Computed values

## Cu2In2Te3S in C2, electrons
r2SCAN with spin–orbit coupling results
remark: The undoped crystal's own electrons and holes change the coefficient by 10 μV/K or more up to 10¹⁸ per cm³ at 600 K and up to 10¹⁹ at 900 K, and the second set's often at heavier doping and lower temperature too. Those values hang on the gap, and on giving electrons and holes the same relaxation time. r2SCAN usually makes a gap too narrow. HSE06 gives these bands a gap of 0.85 eV
Seebeck coefficient S at T = 900 K and doping concentration 1e+18 cm⁻³: -180 uV/K
Seebeck coefficient S at T = 900 K and doping concentration 1e+19 cm⁻³: -201 uV/K
Seebeck coefficient S at T = 900 K and doping concentration 1e+20 cm⁻³: -142 uV/K

## cubic praseodymium aluminate, holes
hybrid DFT (HSE06) results
Seebeck coefficient S at T = 900 K and doping concentration 1e+18 cm⁻³: 796 uV/K
Seebeck coefficient S at T = 900 K and doping concentration 1e+19 cm⁻³: 598 uV/K
Seebeck coefficient S at T = 900 K and doping concentration 1e+20 cm⁻³: 400 uV/K
Seebeck coefficient S at T = 900 K and doping concentration 1e+21 cm⁻³: 215 uV/K

## InGaN2 in Pmc21, electrons
r2SCAN with spin–orbit coupling results
Seebeck coefficient S at T = 900 K and doping concentration 1e+18 cm⁻³: -352 uV/K
Seebeck coefficient S at T = 900 K and doping concentration 1e+19 cm⁻³: -177 uV/K
Seebeck coefficient S at T = 900 K and doping concentration 1e+20 cm⁻³: -63 uV/K

## tetragonal yttrium pyrogermanate, holes
r2SCAN with spin–orbit coupling results
remark: The holes are so heavy that they may hop rather than move in bands, which the calculation assumes
Seebeck coefficient S at T = 900 K and doping concentration 1e+18 cm⁻³: 889 uV/K
Seebeck coefficient S at T = 900 K and doping concentration 1e+19 cm⁻³: 691 uV/K
Seebeck coefficient S at T = 900 K and doping concentration 1e+20 cm⁻³: 493 uV/K
Seebeck coefficient S at T = 900 K and doping concentration 1e+21 cm⁻³: 295 uV/K

## tellurium dioxide in No. 46, holes
r2SCAN with spin–orbit coupling results
Seebeck coefficient S at T = 900 K and doping concentration 1e+18 cm⁻³: 791 uV/K
Seebeck coefficient S at T = 900 K and doping concentration 1e+19 cm⁻³: 593 uV/K
Seebeck coefficient S at T = 900 K and doping concentration 1e+20 cm⁻³: 395 uV/K
Seebeck coefficient S at T = 900 K and doping concentration 1e+21 cm⁻³: 198 uV/K

## BaPd(IO3)4 in P1, electrons
r2SCAN with spin–orbit coupling results
Seebeck coefficient S at T = 900 K and doping concentration 1e+18 cm⁻³: -759 uV/K
Seebeck coefficient S at T = 900 K and doping concentration 1e+19 cm⁻³: -561 uV/K
Seebeck coefficient S at T = 900 K and doping concentration 1e+20 cm⁻³: -361 uV/K
Seebeck coefficient S at T = 900 K and doping concentration 1e+21 cm⁻³: -153 uV/K

## BaAs2F8 in No. 12, holes
HSE06 with spin–orbit coupling results
Seebeck coefficient S at T = 900 K and doping concentration 1e+18 cm⁻³: 812 uV/K
Seebeck coefficient S at T = 900 K and doping concentration 1e+19 cm⁻³: 614 uV/K
Seebeck coefficient S at T = 900 K and doping concentration 1e+20 cm⁻³: 415 uV/K
Seebeck coefficient S at T = 900 K and doping concentration 1e+21 cm⁻³: 218 uV/K

## CdI2-type zirconium diselenide, holes
r2SCAN with spin–orbit coupling results
remark: The undoped crystal's own electrons and holes change the coefficient by 10 μV/K or more up to 10¹⁹ per cm³ at 600 K and up to 10¹⁹ at 900 K, and the second set's often at heavier doping and lower temperature too. Those values hang on the gap, and on giving electrons and holes the same relaxation time. r2SCAN usually makes a gap too narrow. HSE06 gives these bands a gap of 0.80 eV
Seebeck coefficient S at T = 900 K and doping concentration 1e+18 cm⁻³: 10 uV/K
Seebeck coefficient S at T = 900 K and doping concentration 1e+19 cm⁻³: 172 uV/K
Seebeck coefficient S at T = 900 K and doping concentration 1e+20 cm⁻³: 249 uV/K
Seebeck coefficient S at T = 900 K and doping concentration 1e+21 cm⁻³: 97 uV/K

## KCa4(BO3)3 in Ama2, electrons
HSE06 with spin–orbit coupling results
Seebeck coefficient S at T = 900 K and doping concentration 1e+18 cm⁻³: -559 uV/K
Seebeck coefficient S at T = 900 K and doping concentration 1e+19 cm⁻³: -362 uV/K
Seebeck coefficient S at T = 900 K and doping concentration 1e+20 cm⁻³: -179 uV/K
Seebeck coefficient S at T = 900 K and doping concentration 1e+21 cm⁻³: -58 uV/K

## YInSe2 in R-3m, holes
r2SCAN with spin–orbit coupling results
remark: The undoped crystal's own electrons and holes change the coefficient by 10 μV/K or more up to 10¹⁸ per cm³ at 900 K, and the second set's often at heavier doping and lower temperature too. Those values hang on the gap, and on giving electrons and holes the same relaxation time. r2SCAN usually makes a gap too narrow. HSE06 gives these bands a gap of 1.15 eV
Seebeck coefficient S at T = 900 K and doping concentration 1e+18 cm⁻³: 403 uV/K
Seebeck coefficient S at T = 900 K and doping concentration 1e+19 cm⁻³: 272 uV/K
Seebeck coefficient S at T = 900 K and doping concentration 1e+20 cm⁻³: 111 uV/K

## MnAlSi in No. 107, holes
r2SCAN with spin–orbit coupling results
remark: The undoped crystal's own electrons and holes change the coefficient by 10 μV/K or more up to 10¹⁸ per cm³ at 600 K and up to 10¹⁹ at 900 K, and the second set's often at heavier doping and lower temperature too. Those values, of which some even have their sign reversed, hang on the gap, and on giving electrons and holes the same relaxation time. HSE06 gives these bands a gap of 2.00 eV
Seebeck coefficient S at T = 900 K and doping concentration 1e+18 cm⁻³: -43 uV/K
Seebeck coefficient S at T = 900 K and doping concentration 1e+19 cm⁻³: 355 uV/K
Seebeck coefficient S at T = 900 K and doping concentration 1e+20 cm⁻³: 384 uV/K
Seebeck coefficient S at T = 900 K and doping concentration 1e+21 cm⁻³: 206 uV/K

## NaBa4CuO4(CO3)2 in No. 121, electrons
HSE06 with spin–orbit coupling results
Seebeck coefficient S at T = 900 K and doping concentration 1e+18 cm⁻³: -672 uV/K
Seebeck coefficient S at T = 900 K and doping concentration 1e+19 cm⁻³: -474 uV/K
Seebeck coefficient S at T = 900 K and doping concentration 1e+20 cm⁻³: -275 uV/K
Seebeck coefficient S at T = 900 K and doping concentration 1e+21 cm⁻³: -82 uV/K